Calculated properties

crystal  space group  system  functional  remark  residual resistivity ρ_↑ of the spin channel parallel to the initial magnetic moments [μΩ cm]  spin-resolved residual resistivity for spin opposite to the starting magnetization [μΩ cm]
Al$_{3}$Ti  I4/mmm  random substitution of aluminum by titanium, D022 structure, 6.2 per 100 lattice sites, or 8% of the Al sites, begun with parallel moments, atoms at rest, averaged over directions  r²SCAN + Kubo-Greenwood on PBEsol geometries  this functional tends to overestimate metals' moments; relaxed without spin  280  260
Ni$_{3}$Al  Pm$\bar{3}$m  vacancies created by randomly removing Al atoms, 2.9 per 100 lattice sites, or 12% of the Al sites, begun with parallel moments, atoms at rest, averaged over directions  r²SCAN + Kubo-Greenwood on PBEsol geometries  the extrapolation to zero broadening is over 20% unsure; spin-orbit coupling, which is left out, would probably raise it; any ferromagnetism of this host is weak, and may not be real; this functional tends to overestimate metals' moments  40  51